First-principles data

We ran r2SCAN-D4/SMD//B3LYP-D4 on the aqueous cleavage of the Ge-O bond of Ge(GeH3)(OH)2-OGeH3 (a cluster model of germanium's native oxide) by acid hydrolysis with H3O⁺ (3 added explicit waters, c(etchant) = 1 mol/L, along the associative path) (remark: this method missed its lab check; the change with temperature is unreliable; probably too high, as the hydronium must stay beside the bond) and found that its log₁₀(k_TST/s⁻¹) per bond (80 °C, [etchant] = 1 M) is 5.4 and its log₁₀(k_TST/s⁻¹) per bond (160 °C, [etchant] = 1 M) is 4.9. When the band of the antisymmetric Zn-O stretch of O bonded to Al and two Zn (one mode per cell) at the reacting site after the step AlMe2* → AlMe* + Me* (earlier: AlMe3 monomer dissociates at its bond to Me) on clean amorphous InGaZnO4 surface (in-plane cell area of 1.2 nm²) is calculated with r2SCAN+rVV10 (remark: not checked against measurements; one small patch, and a learned potential made the glass; the product may have lower forms), the out-of-plane IR intensity per cell is 2.2 km/mol. When interstitial hydrogen in amorphous indium zinc oxide (In:Zn = 1:1) (charge +1, hydroxyl O bonded to Zn at 1.99 and 2.04 Å and In at 2.33 Å, next O at 1.72 Å from H) is calculated with r2SCAN (remark: a learned potential made the glass; this method's wavenumbers just missed their lab check), the ω(O-H), harmonic stretch is 3198 1/cm, the oxygen–hydrogen bond length is 0.991 angstrom and the q_Bader(H) is 0.61 e. We ran rev-vdW-DF2 on SiH2Cl2* → SiHCl2* + H* on Ni/Si-terminated NiSi(111) with 1.7 preadsorbed CH2CHCH2 per nm² (in-plane cell area 1.16 nm²) (remark: the saddle is mainly another motion than the bond's breaking) and found that its length of the breaking Si-H bond in the transition state is 1.57 angstrom, its imaginary frequency of the transition state (magnitude, rigid slab) is 42 1/cm, its net charge on the adsorbate at the saddle point (Bader partitioning) is -0.08 e and its E_ZPE(TS) − E_ZPE(IS) is -0.02 eV. We ran r2SCAN on r2SCAN+rVV10 geometries on a Si atom (bonded to N and 3 C) of intact adsorbed SiMe3(NMe2) on bare Pt(111) slab (surface concentration Γ = 0.94 nm⁻²) and found that its initial-state Bader charge of Si (no core hole) is 2.83 e, its final-state Bader charge of Si, including the core-hole charge is 2.03 e and its screening electrons gained by the adsorbate with the core hole (Bader count, which overstates charge transfer) is 0.41. When a substitutional germanium impurity at the zinc site in sphalerite (ZnS) (spin magnetic moments of 1 and 0 μB in charge states +1 and 0, respectively) is calculated with r2SCAN (remark: such values missed their lab check), the full width at half maximum of the emission band at 0 K for electron capture at charge +1 is 0.33 eV and the 0 K emission peak width (FWHM) for capture of a VBM hole by the 0 charge state is 0.28 eV. When N-doped Pca2₁ Hf0.5Zr0.5O2 with N substituting on 3.12% of the anion sublattice and compensating O vacancies on 1.56% of O sites (ε = +2% (biaxial), (111) film, Hf16Zr16O61N2 SQS supercell, uniform P reversal, spacer and polar layers trading places) is calculated with LDA (remark: not checked against measurements), the ΔEsw (switching barrier) is 45.1 meV per formula unit, the energy of the polarization-reversed state with respect to the starting state, for a fixed dopant arrangement is 30.9 meV per formula unit and the c-axis spontaneous polarization, half the polarization change on switching is 48.4 μC/cm². We ran r2SCAN with HSE06 band edges on a substitutional silicon impurity at the oxygen site in cubic La2O3 (Δμi = 0 for all elements, relative to the elemental phases) (remark: an unsure finite-size correction; not checked against measurements) and found that its formation energy with the Fermi level at midgap is 3.49 eV and its preferred defect charge q with the electron chemical potential at mid-gap is 5 e. When Cl trapped at a vacancy of Al in Ta2AlC (P63/mmc) (Cl next to 3 Ta) is calculated with r2SCAN, the minimum Cl-Ta distance is 2.43 angstrom and the Cl offset from the closest perfect-lattice Al position (a vacancy) is 0.61 angstrom. When the gas-phase ligand exchange SiH(N(CH3)2)3 + Zn(C2H5)2 → SiH(CH2CH3)(N(CH3)2)2 + Zn(N(CH3)2)(C2H5) is calculated with transition-state theory with Eckart tunneling on ωB97M-V//ωB97X-D3(BJ) (remark: not checked against measurements), the log₁₀ of the rate coefficient in cm³ molecule⁻¹ s⁻¹ at 100 °C in the high-pressure limit is -29.7, the log₁₀ of the rate coefficient in cm³ molecule⁻¹ s⁻¹ at 200 °C in the high-pressure limit is -27.1, the log₁₀ of the rate coefficient in cm³ molecule⁻¹ s⁻¹ at 300 °C in the high-pressure limit is -25.3 and the log₁₀ of the rate coefficient in cm³ molecule⁻¹ s⁻¹ at 400 °C in the high-pressure limit is -24.0. When the complex formed by a substitutional chlorine impurity at the oxygen site and a substitutional nitrogen impurity at the oxygen site in monoclinic ZrO2 (charge +3, spin 1/2, on the O site with 3 Zr at a mean 2.09 Å and the O site with 3 Zr at a mean 2.09 Å, about C1 symmetry, nucleus: Cl with 4 Zr at 2.45 to 2.97 Å and 3 O at 2.62 to 2.80 Å, part of the defect, 2.99 Å from the atom with the most spin) is calculated with DD-PBE0 on HSE06 geometries, the ³⁵Cl quadrupole coupling constant is 14.6 MHz and the spin density integrated over the atom's Voronoi cell is 0.006 electrons. When a substitutional strontium impurity at the zirconium site in ZrSiO4 (I4_1/amd, #141) (under the most favourable growth conditions for the dopant, Δμ_Sr = -6.16 eV and Δμ_Zr = -9.29 eV relative to the elemental phases) is calculated with r2SCAN with HSE06 band edges (remark: not checked against measurements), the E_form at the VBM (q = 0) is 6.42 eV, the E_form at the VBM (q = -2) is 7.96 eV and the formation energy with the Fermi level at midgap is 1.51 eV.